* BaHgS2 in Pmc2_1: r²SCAN and r²SCAN+rVV10 optical permittivity ε_opt 6.12, ionic part of the relative permittivity 8.37, refractive index 2.47, birefringence 0.039, R (below Eg) 0.180, electronic polarizability αe 16.7 Å³ per formula unit
* α-lithium nitridoborate: DFT (r2SCAN) optical permittivity ε_opt 3.64, ionic part of the relative permittivity 12.7, refractive index 1.91, birefringence 0.060, R (below Eg) 0.098, electronic polarizability αe 6.22 Å³ per formula unit